First-principles data

β-Si3N4 (P63/m), O on N's site next to P on Si's site, charge -2, on the N site with 3 Si at 1.73 Å, atom: Si with 1 O at 1.63 Å and 3 N at 1.73 to 1.75 Å, 1.6 Å from the defect by DFT (r2SCAN) => Si Bader charge q (ground state) 3.12 e, change in Si Bader charge relative to the perfect crystal 0.04 e
O(2×2)/Ru(0001) surface with hcp-site O at 1/4 ML coverage, Si atom (bonded to C and 3 Cl) of intact adsorbed Si(nPr)Cl3, coverage 0.99 per nm² by r2SCAN on r2SCAN+rVV10 geometries (remark: at best metastable, as a reacted form is lower) => ground-state QTAIM charge of Si 2.81 e, q_Bader(Si) with the core hole (hole charge included) 1.87 e, extra electrons in the adsorbate's Bader volumes with the core hole relative to the ground state (overestimate of charge transfer) 0.62
hydroxylated monoclinic ZrO2(-111), with 4.5 bridging OH per nm², Si atom (in Cl2HSi; bonded to H and 2 Cl, and to 2 O of the surface) of reacted SiHCl3 (split into Cl2HSi (on O and Zr) and Cl (on Zr)), coverage 0.75 per nm² by r2SCAN on r2SCAN+rVV10 geometries (remark: other products may be lower) => ground-state QTAIM charge of Si 2.94 e, q_Bader(Si) with the core hole (hole charge included) 2.43 e, extra electrons in the adsorbate's Bader volumes with the core hole relative to the ground state (overestimate of charge transfer) 0.42
α-quartz SiO2 (P3_221, No. 154), substitutional germanium impurity at the silicon site neighboring a substitutional tin impurity at the silicon site (Ge_Si–Sn_Si), charge 0 by DFT (r2SCAN) => Bader charge on a single Si atom at 4.6 Å from the defect centre 3.25 e, Bader charge on a single O atom at 5.1 Å from the defect centre -1.63 e
bare Si(100) slab with p(2×2) dimer buckling, surface Si atom (bonded to 3 Si, and to O of the adsorbate; 0.5 Å below the adsorbate-free surface's top heavy atom) beside intact adsorbed Cr(CO)6, coverage 0.85 per nm² by r2SCAN on r2SCAN+rVV10 geometries => ground-state QTAIM charge of Si 0.40 e, q_Bader(Si) with the core hole (hole charge included) -0.51 e
bare NiSi(010), in the setting Pnma, whose b is the shortest axis, surface Si atom (bonded to 4 Ni and Si, and to C of the adsorbate; 0.2 Å above the adsorbate-free surface's top heavy atom) beside reacted CH2F2 (split into CH2F (on Si) and F (on Si)), coverage 0.89 per nm² by r2SCAN on r2SCAN+rVV10 geometries (remark: the thin slab distorts; the surface is metastable, as it has a lower form; other products may be lower) => ground-state QTAIM charge of Si 0.92 e, q_Bader(Si) with the core hole (hole charge included) 0.00 e
half-monolayer (2×1) phase of O in triply coordinated sites on Mo(110), Si atom (in C6H16NSi; bonded to 2 H and N, and to O of the surface) of reacted SiH3(NiPr2) (split into C6H16NSi (on O) and H (on Mo)), coverage 0.89 per nm² by r2SCAN on r2SCAN+rVV10 geometries (remark: other products may be lower) => ground-state QTAIM charge of Si 2.88 e, q_Bader(Si) with the core hole (hole charge included) 2.44 e, extra electrons in the adsorbate's Bader volumes with the core hole relative to the ground state (overestimate of charge transfer) 0.44
AlSb (F-43m), Si on Sb's site at the intrinsic stacking fault on (111), charge -1 by r2SCAN (VASP) => Q_Bader(Si), site nearest the fault plane -2.1 e, distance from Si on the site closest to the fault plane to its nearest Al neighbor 2.457 Å, off-center displacement of Si at the site closest to the fault plane 0.00 Å, Q_Bader(Si), far from the fault -2.2 e, shortest nearest-neighbour distance d(Si–Al) at a site remote from the fault 2.456 Å, Si off-site displacement (far from the fault plane) 0.00 Å
zinc-blende Si0.5Ge0.5, fluorine at an interstitial site (F_i), an ordered alloy, charge -1, atom: Si with 4 Ge at 2.39 to 2.42 Å and 1 F at 2.52 Å, 2.5 Å from the defect by DFT (r2SCAN) => Si Bader charge q (ground state) 0.44 e, change in Si Bader charge relative to the perfect crystal 0.09 e
an extra Si atom in amorphous Ta4N, relaxed from the largest voids, mean over sites by DFT (r2SCAN) (remark: a learned potential made the glass) => electrons lost by Si at the lowest-barrier hop's transition state (Bader analysis) -0.94 e, Si Bader volume in the transition state for the lowest-barrier migration hop 17.4 Å³, magnetic moment of Si at the saddle point of the jump with the lowest migration barrier 0.0 μB, d_NN(Si) at the saddle point of the lowest-barrier hop 2.35 Å
WC (P-6m2), Si on W's site by DFT (r2SCAN) => q_Bader(Si) 1.76 e, Si magnetic moment 0.0 μB, V_rel -1.5 Å³, shortest Si-C interatomic distance 2.14 Å, shortest Si-W interatomic distance 2.73 Å
BN (F-43m), Si on B's site at the coherent twin boundary on (111), a rotation twin, charge +1 by DFT (r2SCAN) => Q_Bader(Si), site nearest the fault plane 3.22 e, nearest-neighbour distance of Si at the site closest to the fault plane 1.684 Å, Q_Bader(Si), far from the fault 3.22 e, nearest-neighbor distance of Si far from the fault 1.681 Å
bare C54-TiSi2(001), surface Si atom (bonded to Si, and to 3 O of the adsorbate; 0.5 Å above the adsorbate-free surface's top heavy atom) beside reacted O3 (split into 3 × O (on Si and Ti)), coverage 0.64 per nm² by r2SCAN on r2SCAN+rVV10 geometries (remark: the thin slab distorts; the surface is metastable, as it has a lower form; other products may be lower) => ground-state QTAIM charge of Si 2.43 e, q_Bader(Si) with the core hole (hole charge included) 2.10 e
m-HfO2, substitutional nitrogen impurity at the oxygen site neighboring a substitutional silicon impurity at the hafnium site (N_O–Si_Hf), charge -1, on the O site with 4 Hf at 2.14 to 2.25 Å, atom: Si with 3 O at 1.66 to 1.70 Å and 1 N at 1.76 Å, part of the defect by DFT (r2SCAN) => Si Bader charge q (ground state) 3.09 e
ZrSiO4 (I41/amd), vacancy of Si, charge -4, atom: Si with 4 O at 1.62 to 1.63 Å, 3.6 Å from the defect by DFT (r2SCAN) => Si Bader charge q (ground state) 3.19 e, change in Si Bader charge relative to the perfect crystal 0.00 e
(111)-oriented CoSi2 with a bare surface ending in the atomic planes Si, Co, Si, surface Si atom (bonded to 3 Co and 3 Si, and to O of the adsorbate; 0.1 Å above the adsorbate-free surface's top heavy atom; one of 2 alike) beside intact adsorbed O2, coverage 0.91 per nm² by r2SCAN on r2SCAN+rVV10 geometries (remark: at best metastable, as a reacted form is lower; a bond of the surface opens) => ground-state QTAIM charge of Si 1.11 e, q_Bader(Si) with the core hole (hole charge included) 0.25 e, initial-state ΔBE(Si 2p3/2) range across like atoms (max − min) 0.33 eV
bixbyite In2O3 (Ia-3, No. 206), substitutional magnesium impurity at the indium site neighboring a substitutional silicon impurity at the indium site (Mg_In–Si_In), charge 0, on the In site with 6 O at 2.13 to 2.23 Å, atom: Si with 4 O at 1.66 to 1.70 Å, part of the defect by DFT (r2SCAN) => Si Bader charge q (ground state) 3.15 e
Ta (P4_2/mnm, No. 136), interstitial silicon (Si_i) diffusion by DFT (r2SCAN) => net Bader charge of the Si atom in the transition state -1.15 e, local magnetic moment on Si in the transition state 0.0 μB, relaxation volume ΔV_rel at the transition state 18.8 Å³, d_min(Si-Ta) at the TS 2.32 Å
Cu (Fm-3m, No. 225), cleavage through a sheet of Si on Cu sites in the (111) plane, 4.52 Si per nm² or 1 per 4 primitive cells of the plane, neutral cell, cut between atomic planes 2.06 Å apart, with Si on the relaxed surface after cleaving by DFT (r2SCAN) => q_Bader(Si) 0.00 e, shortest Si-Cu interatomic distance 2.526 Å, signed perpendicular distance Δz of Si above the outermost atom of the host -0.01 Å
adsorbate-free W (110) facet, Si atom (bonded to O and 3 C) of intact adsorbed SiMe3(OMe), coverage 0.88 per nm² by r2SCAN on r2SCAN+rVV10 geometries => ground-state QTAIM charge of Si 2.88 e
4H-SiC, substitutional germanium impurity at the silicon site neighboring a substitutional oxygen impurity at the carbon site (Ge_Si–O_C), 4H polytype, charge 0, on the Si site with 4 C at 1.89 to 1.90 Å and the C site with 4 Si at 1.89 Å by DFT (r2SCAN) => Bader charge on a single Si atom at 2.2 Å from the defect centre 2.23 e, average Bader charge of 2 Si atoms 2.3 Å from the defect center 2.88 e, Bader charge on a single C atom at 2.4 Å from the defect centre -2.44 e, average Bader charge of 2 C atoms 2.8 Å from the defect center -2.49 e, average Bader charge of 4 C atoms 3.1 Å from the defect center -2.77 e, Bader charge on a single Si atom at 3.1 Å from the defect centre 2.77 e
Ir (Fm-3m, No. 225), substitutional silicon atom (Si_Ir) by DFT (r2SCAN) => q_Bader(Si) 1.00 e, Si magnetic moment 0.0 μB, V_rel -1.8 Å³, shortest Si-Ir interatomic distance 2.69 Å